transition-state theory on optB88-vdW//r²SCAN+rVV10 gives tricarbonyl(trimethylenemethane)ruthenium adsorbed on a full inhibitor layer of iodoethane (bound by EtI → C2H5* + I*; 1.7 per nm²), less one molecule per cell, on bare TiN(100) (1.78 nm² cell, gas at 10 Pa) (remark: not checked against measurements; a better pose may have been missed; its electronic state is in doubt; with estimated vibrations) a log10 of the equilibrium fractional coverage by the intact molecule, ignoring reactions (250 °C) of -4.0.
transition-state theory on optB88-vdW//r²SCAN+rVV10 predicts that bis(ethylcyclopentadienyl)ruthenium adsorbed on a full inhibitor layer of (dimethylamino)dimethyl(3,3,3-trifluoropropyl)silane (bound by SiMe2(C2H4CF3)(NMe2) + H* → SiC5H10F3* + C2H7N; 2.1 per nm²) on amorphous SiO2 with 4.1 OH/nm² (10 Pa gas pressure, 1.45 nm² cell) (remark: not checked against measurements; one patch of a glass that a learned potential made; the slab has a lower form; with estimated vibrations) has a log10 of the equilibrium fractional coverage by the intact molecule, ignoring reactions (250 °C) of -4.7.
transition-state theory on optB88-vdW//r²SCAN+rVV10 predicts that (1-ethyl-1,4-cyclohexadiene)(ethylbenzene)ruthenium adsorbed on a full inhibitor layer of acetic acid (bound by AcOH → C2H3O2* + ½ H2; 6.7 per nm²) on pristine Cu(111) (10 Pa gas pressure, 1.48 nm² cell) (remark: not checked against measurements; with estimated vibrations) has a log10 of the equilibrium fractional coverage by the intact molecule, ignoring reactions (250 °C) of -8.6.
transition-state theory on optB88-vdW//r²SCAN+rVV10 predicts that tetrakis(dimethylamido)hafnium adsorbed on a full inhibitor layer of p-toluidine (bound by toluidine → C7H8N* + ½ H2; 1.9 per nm²), less one molecule per cell, on pristine Ru(0001) (10 Pa gas pressure, 1.57 nm² cell) (remark: not checked against measurements; with estimated vibrations) has a log10 of the equilibrium fractional coverage by the intact molecule, ignoring reactions (250 °C) of -0.4.